GaBNAs (space group P-6m2), -0.5% biaxial strain in the (0001) plane by rev-vdW-DF2 => strain-induced change in total energy 1.473 meV/atom, direction-averaged in-plane stress σ$_{ip}$ (positive for tension) -2.568 GPa
CsMg4PAs2 (space group P4/mmm), at 4.5 GPa by HISS => mean atomic volume 23.3 A^3/atom
Sr3Hf3Sb2P4 (space group P-1), on the lattice of Ba3Hf3Sb2P4 by r²SCAN => average distance from each atom to its closest neighbor 2.825 Å, mean bond length between the Sr site and its 6 nearest neighbours 3.237 Å
Al2 In3 N5 (space group I-4m2) by PET-OMat-S (machine-learned potential) (remark: without LO-TO splitting) => highest Γ-point phonon frequency 665 1/cm
Mg4 Se1 Te3 (space group I-42m), +1.6% (001) biaxial strain by GGA-PBEsol => mean atomic volume 31.7 A^3/atom
Ga2 Pt2 Zn1 (space group P-3m1) by GGA-PBEsol => N(E) within ~0.2 eV of E$_F$ 0.289 states/eV per atom, G$_{VRH}$ 49.23 GPa, Hill-averaged Young's modulus 133.7 GPa, C11 215.2 GPa, C12 117.0 GPa, C13 123.5 GPa
Al1 In1 Ir6 V4 (space group I4/mmm) by LDA => N(E) within ~0.4 eV of E$_F$ 0.850 states/eV per atom
HfV2Al2In2 (space group Imm2) by LDA => calculated E$_g$ 0.00 eV